Formula; Symmetry; System; expt.; Method; Remark; Result
barium calcium tantalum oxide Ba2CaTaO6; C2/m, no. 12; sodium-for-calcium substitution (Na_Ca), 1 in 4; -; r2SCAN+SOC; -; density of states within about 0.4 eV of the Fermi level 0.934 states/eV per atom
Ca5Ge3O; Fmmm; In substituting for Ge (site 3 of 3), 1 in 12; -; DFT (PBEsol); -; density of states within about 0.4 eV of the Fermi level 0.539 states/eV per atom
Ta-Nb compound TaNb10; C2/m, no. 12; -; -; HSE12s; -; density of states within about 0.4 eV of the Fermi level 1.227 states/eV per atom
Sr2Ti2Sb2OF2; I4/mmm, no. 139; tin-for-antimony substitution (Sn_Sb), 1 in 8; -; rev-vdW-DF2; -; density of states within about 0.4 eV of the Fermi level 0.350 states/eV per atom
Y4CSeS; Imma, no. 74; -; -; OFR2; -; density of states within about 0.4 eV of the Fermi level 0.541 states/eV per atom
In3GaB4As6Sb2; P1; -; -; r2SCAN+D3(BJ); -; density of states within about 0.4 eV of the Fermi level 0.092 states/eV per atom
manganese rhodium antimonide Mn2Rh3Sb; P-3m1, no. 164; copper-for-manganese substitution (Cu_Mn), 1 in 12; -; DFT (PBEsol); -; "density of states within about 0.4 eV of the Fermi level 0.569 states/eV per atom; spin polarisation near the Fermi level -3.08 %; net spin moment of the cell 50.96 μB; largest spin moment on one atom 3.801 μB"
Ru-Pt-Ag compound Ru2PtAg; Cm, no. 8; -; -; HISS; -; density of states within about 0.4 eV of the Fermi level 0.615 states/eV per atom
Ba-Ru-Ir-Ga compound Ba2RuIrGa6; Fm-3m, no. 225; nickel-for-ruthenium substitution (Ni_Ru), 1 in 4; -; DFT (PBEsol); -; density of states within about 0.4 eV of the Fermi level 0.363 states/eV per atom
ordered Pt2Al1.5In1.5; Cm, no. 8; -; -; rSCAN; -; density of states within about 0.4 eV of the Fermi level 0.190 states/eV per atom
Nb-W-Cu-Al compound NbW2Cu2Al4; C2/m, no. 12; -; -; DFT (PBEsol); -; density of states within about 0.4 eV of the Fermi level 0.683 states/eV per atom
vanadium molybdenum gallium carbide VMo3Ga2C2; P3m1, no. 156; neutral molybdenum on the vanadium site (Mo_V), 32-atom cell; -; HSEsol; -; density of states within about 0.4 eV of the Fermi level 0.445 states/eV per atom
titanium zinc oxide Ti3Zn2O; P4132, no. 213; copper-for-zinc substitution (Cu_Zn), 1 in 8; -; vdW-DF2; -; density of states within about 0.4 eV of the Fermi level 0.894 states/eV per atom
titanium niobium tungsten nitride TiNbWN3; P3m1, no. 156; neutral niobium on the titanium site (Nb_Ti), 24-atom cell; -; HSE06 hybrid DFT; -; density of states within about 0.4 eV of the Fermi level 0.095 states/eV per atom
La14InAl; P4/mmm; -; -; HSE06 hybrid DFT; -; density of states within about 0.4 eV of the Fermi level 1.070 states/eV per atom
SrMg6Au4; P-6m2; neutral Mg vacancy (12-fold site), 33-atom cell; -; HISS; -; density of states within about 0.4 eV of the Fermi level 0.347 states/eV per atom
yttrium copper silicide YCuSi; P63/mmc, no. 194; lanthanum-for-yttrium substitution (La_Y), 1 in 8; -; r2SCAN meta-GGA; -; density of states within about 0.4 eV of the Fermi level 0.428 states/eV per atom
Fe2O3; R-3c; -; ordered moment = 5 μB (α, corundum, for Fe, approximate, neutron diffraction); DFT (PBEsol); -; "density of states within about 0.4 eV of the Fermi level 0.743 states/eV per atom; spin polarisation near the Fermi level -78.72 %; largest spin moment on one atom 0.893 μB"
magnesium titanium oxide MgTi2O4; I41/amd, no. 141; copper-for-magnesium substitution (Cu_Mg), 1 in 4; -; HSE06 hybrid DFT; doubtful: the cells may differ in a second way, such as a distortion that only some of them made, so their differences needn't come from the stated change; density of states within about 0.4 eV of the Fermi level 0.157 states/eV per atom
Pt6AuSn; P4/mmm; Cu substituting for Au, 1 in 4; -; r2SCAN meta-GGA; -; density of states within about 0.4 eV of the Fermi level 0.839 states/eV per atom
Pd-Cu-In compound PdCu2In; P4/mmm, no. 123; iron-for-copper substitution (Fe_Cu), 1 in 16; -; r2SCAN meta-GGA; -; "density of states within about 0.4 eV of the Fermi level 0.367 states/eV per atom; spin polarisation near the Fermi level -5.44 %; net spin moment of the cell 2.645 μB; largest spin moment on one atom 3.002 μB"
Ru-Al compound Ru2Al3; I4/mmm, no. 139; cobalt-for-ruthenium substitution (Co_Ru), 1 in 10; -; HSEsol; -; density of states within about 0.4 eV of the Fermi level 0.184 states/eV per atom
PdPtNi3GeSi3; Pm, no. 6; -; -; DFT (PBEsol); -; "density of states within about 0.4 eV of the Fermi level 0.358 states/eV per atom; energy of mixing from Pd2Ni3GeSi3 and Pt2Ni3GeSi3 in the Amm2 structure -4.414 meV/atom"
TiVFeCo; F-43m; Sc substituting for Ti, 1 in 8; -; DFT (PBEsol); -; "density of states within about 0.4 eV of the Fermi level 1.073 states/eV per atom; spin polarisation near the Fermi level 36.33 %; net spin moment of the cell 12.99 μB; largest spin moment on one atom 1.022 μB"
titanium indium sulfide Ti2InS; R-3m, no. 166; hafnium-for-titanium substitution (Hf_Ti), 1 in 14; -; HSE06 hybrid DFT; -; density of states within about 0.4 eV of the Fermi level 0.590 states/eV per atom
strontium palladium silver antimonide Sr2PdAg3Sb4; P-4m2, no. 115; neutral missing palladium atom (v_Pd), 40-atom cell; -; r2SCAN meta-GGA; -; density of states within about 0.4 eV of the Fermi level 0.381 states/eV per atom
lanthanum cobalt nickel nitride La2CoNiN; P4/mmm, no. 123; neutral missing nitrogen atom (v_N), 30-atom cell; -; N12; -; density of states within about 0.4 eV of the Fermi level 0.737 states/eV per atom
TiAgCu4; F-43m; neutral Ag-on-Cu antisite, 24-atom cell; -; HSE06 hybrid DFT; -; density of states within about 0.4 eV of the Fermi level 0.424 states/eV per atom
Nb-Ta-Mo compound Nb2TaMo6; C2/m, no. 12; -; -; r2SCAN+D3(BJ); -; density of states within about 0.4 eV of the Fermi level 0.512 states/eV per atom
strontium gold silicide SrAuSi; P63/mmc, no. 194; -; -; DFT-LDA; doubtful; density of states within about 0.4 eV of the Fermi level 0.597 states/eV per atom
gold silver indium antimonide Au2AgInSb; P3m1, no. 156; neutral antimony on the indium site (Sb_In), 30-atom cell; -; HSE06 hybrid DFT; -; density of states within about 0.4 eV of the Fermi level 0.327 states/eV per atom
Sr-Mg-Pt compound SrMg11Pt; P-1, no. 2; neutral platinum on the magnesium site (Pt_Mg) (next to 8 Mg and 2 Pt), 26-atom cell; -; vdW-DF-cx; -; density of states within about 0.4 eV of the Fermi level 0.488 states/eV per atom